We ran hybrid DFT (HSE06) on Li14Mn2O9 in P-3 (under biaxial strain of +1% in the (0001) plane) and found that its average volume per atom is 9.4 Å^3/atom.
We ran r2SCAN+rVV10 on ScGe2SbTe5 in P3m1 (under biaxial strain of +1% in the (0001) plane) and found that its lattice strain Δd/d_0 of the (0001) planes is -0.817 %.
When Sc2SbTe in Pmmn is calculated with optB88-vdW, the average DOS within approximately ±0.2 eV of the Fermi level is 0.515 states/eV per atom.
We ran MACE-MPA-0 (machine-learned potential) on Ni3Pb4 in C2/m and found that its E_form is 0.10 eV per atom.
When K2Li4Ac2BiSb3 in Cm is calculated with hybrid DFT (HSE06), the average distance from the K site to its 12 nearest neighbors is 3.681 Å.
When Mo4Au in Fmmm is calculated with DFT (r2SCAN), the average volume per atom is 16.0 Å^3/atom.
We ran DFT (LDA) on Mn2Ni3Ge in P6_3/mmc (remark: doubtful: it includes the strain energy of another functional's geometry) and found that its E_form is 0.03 eV per atom.
We ran DFT-PBEsol on UCd2P2O10 in C2/m and found that its average volume per atom is 14.3 Å^3/atom.
When Pt6ZnSb in P4/mmm (under biaxial strain of +2.4% in the (001) plane) is calculated with DFT (r2SCAN), the average DOS within approximately ±0.2 eV of the Fermi level is 0.557 states/eV per atom and the mean in-plane stress σ_∥ (positive = tensile) is 4.879 GPa.
When CsPbBr3 (caesium lead bromide) in R-3c is calculated with DFT-PBEsol, the E_form is -1.42 eV per atom.
We ran DFT (r2SCAN) on CrRu2ZnN in P4/mmm and found that its minimum optical phonon frequency ω_min at the Γ point (imaginary modes negative) is 37.56 cm^-1.
We ran DFT-PBEsol on In3GaAs2Sb2 in Amm2 (under biaxial strain of +1% in the (010) plane) and found that its E(ε) − E(0) is 1.746 meV per atom and its mean in-plane stress σ_∥ (positive = tensile) is 0.927 GPa.